{"compound": "MnCr₂Se₄ (110)", "space_group": "C2/m, no. 12", "system": "top layer Se, then Cr, from the bulk band edges", "method": "r²SCAN", "EA [eV]": 4.73}
{"compound": "MgZn₃O₄ (111̄)", "space_group": "Cm, no. 8", "system": "top layer Zn₂O₂, then MgZnO₂, from the bulk band edges", "method": "HSE", "EA [eV]": 4.06}
{"compound": "SnS2O6F2", "space_group": "P21/c", "system": "(100) surface, ending in O (out of SnO) over Sn (out of SnO) and O, from the bulk band edges", "method": "HSE", "EA [eV]": 1.79}
{"compound": "AsPO₄ (001)", "space_group": "Pnma, no. 62", "system": "top layer 2 O (out of PO₂), then As, P (out of PO₂) and O, from the bulk band edges", "method": "HSE", "EA [eV]": 1.95}
{"compound": "KCuAlF₆ (010)", "space_group": "Pnma, no. 62", "system": "top layer half a layer of F, then half a layer of AlF₂, half a layer of F and KCuF₂, from the bulk band edges", "method": "HSE", "EA [eV]": 5.04}
{"compound": "Sn₇GeO₁₆ (110)", "space_group": "Immm, no. 71", "system": "top layer 4 O, then 4 Sn, from the bulk band edges", "method": "r²SCAN", "EA [eV]": 6.62}
{"compound": "GaAlO₃ (010)", "space_group": "Pna2₁, no. 33", "system": "top layer 2 O, then Ga, from the bulk band edges", "method": "r²SCAN", "EA [eV]": 3.94}
{"compound": "Mn₂TiO₆ (101̄1)", "space_group": "P3̄1m, no. 162", "system": "top layer O, then O and Mn, from the bulk band edges", "method": "r2SCAN+U", "EA [eV]": 5.65}
{"compound": "Ag₂InGaTe₄ (110)", "space_group": "I4̄, no. 82", "system": "top layer AgGaTe₂, then Te, from the bulk band edges", "method": "HSE", "EA [eV]": 4.33}
{"compound": "V₂O₃ (110)", "space_group": "Iba2, no. 45", "system": "top layer O, then VO, from the bulk band edges", "method": "HSE", "EA [eV]": 2.75}
{"compound": "BaLaBS₄ (101̄)", "space_group": "P2₁/m, no. 11", "system": "top layer La, then 2 S, from the bulk band edges", "method": "r²SCAN", "EA [eV]": 1.81}
{"compound": "PrZnSbO", "space_group": "P4/nmm", "system": "(001) surface, ending in half a plane of Zn over Sb, from the bulk band edges", "method": "r²SCAN", "remark": "4f levels left out", "EA [eV]": 4.31}
{"compound": "Cs2Li3I5", "space_group": "C2/m", "system": "(010) surface, ending in Cs2Li3I5 over Cs2Li3I5, from the bulk band edges", "method": "HSE", "EA [eV]": 1.19}
{"compound": "K₃Zr(SO₄)F₅·H₂O (021)", "space_group": "P2₁/c, no. 14", "system": "top layer H (out of K₂FH), then O (out of OF), K, H, F (out of OF), OF, KOF, OF, K₂F (out of K₂FH) and S, from the bulk band edges", "method": "r²SCAN", "EA [eV]": 0.84}
{"compound": "Sr₃CaGe₂ (011)", "space_group": "Ibam, no. 72", "system": "top layer Ge, then Sr, from the bulk band edges", "method": "r²SCAN", "EA [eV]": 2.83}
{"compound": "IO₂F (100)", "space_group": "P2₁2₁2₁, no. 19", "system": "top layer F, then I and O, from the bulk band edges", "method": "HSE", "EA [eV]": 3.53}
{"compound": "Sr₃MnSn₂O₉ (101̄0)", "space_group": "P3̄m1, no. 164", "system": "top layer half a layer of O, then SrMnO, from the bulk band edges", "method": "HSE", "EA [eV]": 4.41}
{"compound": "C₆H₆O₄ (001)", "space_group": "P2₁/m, no. 11", "system": "top layer H, then H, C and 2 H, from the bulk band edges", "method": "r2SCAN+rVV10", "EA [eV]": 2.53}
{"compound": "Ba₂Sc₂(B₂O₅)(BO₃)₂ (101)", "space_group": "C2/c, no. 15", "system": "top layer half a layer of ScO₂, then BO, from the bulk band edges", "method": "r²SCAN", "EA [eV]": 2.18}
{"compound": "C₁₄H₃₀CoN₂O₁₆ (100)", "space_group": "P1̄, no. 2", "system": "top layer O, then O and CH₄O, from the bulk band edges", "method": "r2SCAN+U+rVV10", "EA [eV]": 3.17}
{"compound": "rock-salt ZnO", "space_group": "Fm-3m", "system": "(210) surface, ending in half a plane of ZnO over ZnO, from the bulk band edges", "measured": "ZnO (P63mc): electron affinity 4.35 eV (approximate)", "method": "r²SCAN", "EA [eV]": 3.82}
{"compound": "α-Mg2P2O7", "space_group": "P21/c", "system": "(110) surface, ending in O over 3 O, from the bulk band edges", "method": "r²SCAN", "EA [eV]": 1.36}
{"compound": "Hg(OH)F (100)", "space_group": "P2₁2₁2₁, no. 19", "system": "top layer half a layer of Hg, then H, from the bulk band edges", "method": "HSE", "EA [eV]": 4.59}
{"compound": "MgZnMnF₆ (101̄1)", "space_group": "P3̄1c, no. 163", "system": "top layer F, then Zn and F, from the bulk band edges", "method": "HSE", "EA [eV]": 2.36}
{"compound": "Cs₂Li₃GaO₄ (011)", "space_group": "Ibam, no. 72", "system": "top layer Li, then O, from the bulk band edges", "method": "r²SCAN", "EA [eV]": -1.10}
{"compound": "HgCd₄S₅ (011̄20)", "space_group": "R3m, no. 160", "system": "top layer HgCd₄S₅, then HgCd₄S₅, from the bulk band edges", "method": "HSE", "EA [eV]": 4.86}
{"compound": "CdGaAsS (112̄0)", "space_group": "R3m, no. 160", "system": "top layer CdGaAsS, then CdGaAsS, from the bulk band edges", "method": "r²SCAN", "EA [eV]": 4.46}
{"compound": "NaPr2OsO6", "space_group": "P21/c", "system": "(010) surface, ending in O over O and Pr, from the bulk band edges", "method": "HSE", "remark": "4f levels left out", "EA [eV]": 3.13}
{"compound": "Mg(NO₃)₂ (110)", "space_group": "Pa3̄, no. 205", "system": "top layer half a layer of O, then half a layer of O and NO, from the bulk band edges", "method": "r²SCAN", "EA [eV]": 4.06}
{"compound": "BaMg₂FeH₈ (0001)", "space_group": "P3̄m1, no. 164", "system": "top layer 3 H, then Mg, from the bulk band edges", "method": "r²SCAN", "EA [eV]": 2.51}
{"compound": "chalcopyrite BeGeP₂ (101)", "system": "top layer half a layer of P, then Be, from the bulk band edges", "method": "HSE", "EA [eV]": 3.67}
{"compound": "Nd₃CuSnS₇ (112̄0)", "space_group": "P6₃, no. 173", "system": "top layer half a layer of Cu₂Sn₂S₂, then 2 S, from the bulk band edges", "method": "r²SCAN", "remark": "4f levels left out", "EA [eV]": 3.67}